Calculated properties

CrTi3Se6S2 in C2/m, monoclinic, element: Mg by r2SCAN+rVV10 → average binding energy of interstitial Mg 2.75 eV, average open-circuit voltage (OCV) for Mg insertion 1.38 V, ΔV/V_0 on Mg insertion 8.1 %, moles of Mg atoms taken up per mole of host formula units 1, energy above the convex hull of competing phases when fully loaded with magnesium 25 meV atom⁻¹